Simulation summary

Formula	Space group	Case	Functional	Remark	Result
Al4Ir3Pt	P4/mmm	-	r2SCAN meta-GGA	-	atomic volume 13.7 Å³/atom
Cu2O3Sr	Cmmm	Ni_Cu, 1 in 12	DFT (PBEsol)	-	electronic density of states near the Fermi level (within about 0.4 eV) 0.420 states/eV per atom; spin polarisation in the vicinity of the Fermi level -4.86 %; total magnetic moment per cell 0.214 μB; maximum site-projected spin moment 0.134 μB
spinel Ga2MnO4	-	-	r2SCAN meta-GGA	not the ground state	enthalpy of formation -2.11 eV per atom
Ge2Ta	P6222	(0001) slab, 11.2 Å film	DFT (PBEsol)	-	electronic density of states near the Fermi level (within about 0.2 eV) 0.722 states/eV per atom